Within r2SCAN meta-GGA, tetragonal Ba₂SrWO₆ (I4/m) is found to have an energy above hull of 0.0 meV/atom, a cohesive energy of 6.08 eV/atom, a density of 6.74 g/cm³ and a formation energy with spin-orbit coupling of -2.988 eV/atom.
monoclinic Sc₆P₃Se₂S (C2/m) was studied in r2SCAN meta-GGA, where its electrons per atom (filled shells, S 3p) equals 4.9 and its band centre from the Fermi level (filled shells, S 3p) equals -5.02 eV.
orthorhombic Li₂CdSiS₄ (Pmn2₁) was studied in r2SCAN meta-GGA, where its electron density of states mass equals 0.34 m_e, its effective density of conduction states at 300 K equals 4.9e+18 per cm³, its distance to the next conduction band equals 0.50 eV, its hole mass equals 1.7 m_e, its hole density of states mass equals 3.0 m_e and its effective density of valence states at 300 K equals 1.3e+20 per cm³.
tetragonal CaMgIn₆ (P4/mmm) was studied in r2SCAN meta-GGA, where its quadrupole coupling size (Mg) equals 1.99 MHz and its highest NQR line (Mg) equals 0.596 MHz.
Within r2SCAN+rVV10, rhombohedral La₂CBr₂ (R3̄m) is found to have an electron mass (in the ab plane) of 0.49 m_e.
PuS2 (P4/nmm) was studied in r2SCAN meta-GGA, where its plasma frequency equals 3.80 eV, its rms Fermi velocity equals 6.00 ×10⁵ m/s, its resistivity times mean free path equals 23.4 ×10⁻¹⁶ Ω m², its lowest plasma frequency equals 0.14 eV, its highest plasma frequency equals 4.66 eV and its resistivity times mean free path along best axis equals 15.6 ×10⁻¹⁶ Ω m².
monoclinic SbTeSe₄ (P2/m) was studied in r2SCAN+rVV10, where its shear modulus equals 14.6 GPa, its Young's modulus equals 38.3 GPa, its Poisson ratio equals 0.31, its density equals 5.79 g/cm³, its hydrostatic bulk modulus equals 30.6 GPa and its universal anisotropy index equals 2.2.
orthorhombic Mg₅Ir₃ (Cmmm) was studied in r2SCAN meta-GGA, where its resistivity times mean free path along worst axis equals 33.5 ×10⁻¹⁶ Ω m².
Within r2SCAN meta-GGA, monoclinic Y₂Ga₂Al (C2/m) is found to have a plasma frequency of 2.31 eV, a rms Fermi velocity of 3.08 ×10⁵ m/s, a resistivity times mean free path of 31.4 ×10⁻¹⁶ Ω m², a lowest plasma frequency of 2.26 eV, a highest plasma frequency of 2.36 eV and a resistivity times mean free path along best axis of 28.4 ×10⁻¹⁶ Ω m².
Within r2SCAN meta-GGA, HfCr2 (Fd-3m) is found to have a states at the Fermi level per eV per atom of its element (Hf 5d) of 0.40 and a states at the Fermi level per eV per atom of its element (Cr 3d) of 0.36.
rhombohedral TlCu₂AsBr₆ (R3̄) was studied in HSE06 hybrid DFT, where its calculated band gap equals 2.56 eV.
Within r2SCAN meta-GGA, rhombohedral lutecium (R3̄m) is found to have an interband ε2 (0.5 eV) of 51, an interband ε2 (0.75 eV) of 32, an interband ε2 (1 eV) of 25, an interband ε2 (1.25 eV) of 21, an interband ε2 (1.5 eV) of 23 and an interband ε2 (2 eV) of 18.
Within r2SCAN+rVV10, In2TeSe (P4mm) is found to have a bulk modulus of 42 GPa.
Within r2SCAN+rVV10, monoclinic C₈H₁₃N₂O₅P (Pc) is found to have an electron mass (at 12° from a) of 2.8 m_e and an electron mass (at 12° from the normal to the ab plane) of 6.2 m_e.
orthorhombic BaZnIn₂Ge (Imm2) was studied in r2SCAN meta-GGA, where its mean Bader charge (Ba) equals 1.26 e, its mean Bader charge (Zn) equals -0.09 e, its mean Bader charge (In) equals -0.16 e and its mean Bader charge (Ge) equals -0.84 e.
Within r2SCAN meta-GGA, tetragonal bismuth orthoarsenate (I4₁/amd) is found to have a field gradient Vzz (Bi) of -13.7 ×10²¹ V/m², a field gradient's asymmetry (Bi) of 0.00, a quadrupole coupling size (Bi) of 140 MHz, a highest NQR line (Bi) of 23.3 MHz, a field gradient Vzz (As) of -4.03 ×10²¹ V/m² and a field gradient's asymmetry (As) of 0.00.
trigonal Rh₄IrPt₇ (P3̄m1) was studied in r2SCAN meta-GGA, where its absorption of a small sphere in water (400 to 700 nm) equals 8.1 μm²/μm³ and its absorption of a small sphere in water (700 to 1350 nm) equals 1.5 μm²/μm³.
Within r2SCAN meta-GGA, rhombohedral AgZn₆Ga₈ (R3̄) is found to have a nearest neighbours (Zn–Ga) of 2.60 Å and a nearest neighbours (Ag–Ga) of 2.61 Å.
Within r2SCAN meta-GGA, monoclinic ZrPd₈Sn₂ (C2/m) is found to have a wavelength (dip in reflectance) of 740 nm and a reflectance (dip in reflectance) of 52 %.
Within r2SCAN+rVV10, orthorhombic La₃ScSb₂ (Immm) is found to have a plasma frequency of 2.44 eV, a rms Fermi velocity of 2.87 ×10⁵ m/s, a resistivity times mean free path of 26.2 ×10⁻¹⁶ Ω m², a lowest plasma frequency of 1.81 eV, a highest plasma frequency of 2.83 eV and a resistivity times mean free path along best axis of 19.4 ×10⁻¹⁶ Ω m².
tetragonal ScCmO₄ (P4/mmm) was studied in r2SCAN meta-GGA, where its volume equals 11.7 Å³ per atom.
Within r2SCAN meta-GGA, orthorhombic GdOS (Cmce) is found to have a hole mass (along b) of 0.46 m_e, a hole mass (along c) of 0.47 m_e and a hole mass (along a) of 17 m_e.
tetragonal CeNiP₂ (I4̄m2) was studied in r2SCAN meta-GGA, where its mean Bader charge (Ce) equals 1.59 e, its mean Bader charge (Ni) equals -0.12 e and its mean Bader charge (P) equals -0.73 e.
Within r2SCAN+rVV10, NaNiPaTe3 (P21/m) is found to have a site moments (Ni) of -0.23 μB and a site moments (Pa) of 0.30 μB.